Relaxed structures from a DFT study of N on O's site next to Nb on Zr's site in ZrO2 (P21/c); on the O site with 3 Zr at a mean 2.09 Å

They can include metastable forms, forms that only their symmetry keeps from distorting, and reference structures, such as a clean host or a free molecule. Many lattices were held, and may come from another functional. Learned potentials proposed many of the starting structures, and made any amorphous part.

A supercell with the defect (1 N, 1 Nb, 95 O and 47 Zr atoms, charge +1, net moment 1 μB), relaxed in HSE06:
144
Lattice="-4.2917 -10.4497 -5.2508 4.2917 -10.4497 5.2508 -11.1685 5.2249 5.2802" pbc="T T T"
Zr -3.386 -10.228 -3.728
O -4.948 -9.106 -2.75
O -4.499 -11.796 -2.498
O -4.491 -6.559 -2.498
O -2.622 -14.78 -1.833
O -7.77 -9.56 -1.834
O -2.616 -9.539 -1.838
O -2.645 -4.201 -1.78
Zr -6.057 -10.667 -1.517
Zr -6.086 -5.471 -1.525
Zr -3.818 -13.285 -1.094
Zr -8.977 -8.069 -1.087
Zr -3.812 -8.056 -1.096
O -2.1 -17.401 -0.795
O -7.251 -12.163 -0.786
O -2.106 -12.163 -0.785
O -7.267 -6.951 -0.781
O -12.42 -6.932 -0.762
O -2.121 -6.896 -0.773
O -5.361 -3.932 -0.163
O -0.213 -19.615 -0.131
O -5.376 -14.411 -0.111
O -0.232 -14.404 -0.118
O -10.541 -9.179 -0.102
O -5.373 -9.181 -0.119
O -0.226 -9.171 -0.127
O -10.535 -3.948 -0.099
O -0.251 -3.943 -0.127
O -4.922 -11.72 0.137
O -10.086 -6.495 0.147
O -4.945 -6.486 0.132
O -3.045 -13.965 0.797
O -8.201 -8.747 0.8
O -3.043 -8.733 0.793
O -13.355 -3.501 0.821
O -8.19 -3.521 0.804
O -3.106 -3.513 0.753
Zr -1.34 -18.069 1.098
Zr -6.49 -12.838 1.114
Zr -1.347 -12.846 1.096
Zr -11.65 -7.613 1.128
Zr -6.5 -7.623 1.116
Zr -1.333 -7.623 1.108
Zr -11.654 -2.38 1.134
Zr -6.497 -2.387 1.12
Zr -1.356 -2.405 1.119
Zr -4.254 -15.454 1.535
Zr 0.894 -15.456 1.501
Zr -9.399 -10.229 1.547
Zr -4.238 -10.228 1.537
Zr 0.932 -10.227 1.521
Zr -9.401 -5.004 1.546
Zr -4.247 -5.027 1.544
Zr 0.91 -5.002 1.53
Zr -4.245 0.216 1.533
O -2.533 -16.572 1.839
O -2.509 -11.341 1.844
O -2.536 -6.129 1.848
O -2.533 -0.902 1.813
O -7.692 -11.357 1.861
O -12.851 -6.12 1.865
O -7.692 -6.129 1.852
O -7.691 -0.901 1.855
O -5.81 -14.33 2.519
O -0.637 -14.337 2.53
O -10.966 -9.107 2.529
O -5.803 -9.112 2.513
O -0.643 -9.137 2.509
O -10.963 -3.876 2.526
O -5.807 -3.891 2.497
O -0.665 -3.896 2.508
O -5.812 1.34 2.519
O -5.358 -17.018 2.766
O -0.202 -11.892 2.809
O -10.512 -11.793 2.771
O -5.352 -11.792 2.768
O -10.519 -6.565 2.781
O -5.358 -6.574 2.764
O -0.207 -6.585 2.752
O -10.524 -1.337 2.785
O -5.359 -1.343 2.753
O -8.63 -14.768 3.432
O -3.478 -14.774 3.423
O -3.469 -9.557 3.428
O 1.678 -9.576 3.432
O -8.631 -9.548 3.436
O -8.633 -4.33 3.438
O -3.47 -4.322 3.413
O -8.639 0.898 3.439
Zr -6.923 -15.894 3.748
Zr -12.08 -10.673 3.747
Zr -6.918 -10.668 3.744
Zr -1.766 -10.685 3.739
Zr -6.923 -5.452 3.743
Zr -1.766 -5.455 3.737
Zr -6.924 -0.22 3.745
Zr -12.08 -5.443 3.757
Zr -12.049 -0.225 3.774
Nb 0.425 -13.344 4.138
Zr -9.815 -13.276 4.172
Zr -4.679 -13.284 4.171
Zr -9.828 -8.059 4.176
Zr -4.671 -8.063 4.165
Zr 0.478 -8.069 4.161
Zr -9.825 -2.84 4.172
Zr -4.67 -2.835 4.157
Zr -9.828 2.396 4.175
N 2.064 -12.195 4.404
O -2.964 -12.159 4.487
O -8.126 -12.143 4.506
O -8.119 -6.946 4.478
O -2.965 -6.942 4.477
O -8.12 -1.715 4.482
O -6.239 -9.179 5.146
O -1.085 -9.208 5.144
O -6.236 -3.953 5.135
O -0.583 -11.771 5.363
O -10.941 -11.705 5.403
O -5.791 -11.719 5.404
O -10.947 -6.489 5.425
O -5.785 -6.495 5.389
O -0.632 -6.506 5.385
O -10.944 -1.26 5.399
O -5.786 -1.268 5.388
O -10.984 3.956 5.389
O 1.244 -8.736 6.049
O -3.903 -3.513 6.045
O -9.069 -8.738 6.076
O -3.909 -8.737 6.059
O -9.068 -3.507 6.072
O -9.079 1.721 6.069
Zr -7.35 -7.615 6.368
Zr -2.202 -7.617 6.37
Zr -7.347 -2.384 6.367
Zr -5.106 -10.222 6.796
Zr -5.096 -5.003 6.783
O -8.518 -6.095 7.083
O -3.394 -6.123 7.106
O -8.551 -0.896 7.109
O -8.571 -11.319 7.154
O -6.682 -9.107 7.782
O -6.665 -3.879 7.766
O -6.21 -6.569 8.02
Zr -7.744 -5.408 8.978
